Simulation summary

| compound | symmetry | case | functional | remark | Fermi contact term of the ¹⁸¹Ta hyperfine coupling [MHz] |
|---|---|---|---|---|---|
| monoclinic hafnium dioxide | P2₁/c, #14 | Ta(Hf)-Zr(Hf) pair, charge 0, spin 1/2, about C1 symmetry, nucleus: Ta with 7 O at 2.01 to 2.23 Å, part of the defect and with the most spin | DD-PBE0 on HSE06 geometries | transition-metal guests' couplings missed their lab check; much of the isotropic part may be the PAW potential's error; the PAW potential made test molecules' isotropic parts too large; the orbital term is left out, and may be large; the isotropic part lacks core polarization | -535 |